First-principles data

Q: What does PBEsol+D3 give for CuSbN2 (space group I-42d)?
A: The mean atomic volume is 13.3 Å³ per atom.

Task: estimate the HSE12s result for CuAu2Sn4 (space group R-3m).
Answer: electronic density of states near the Fermi level (within about 0.2 eV) 0.364 states/eV per atom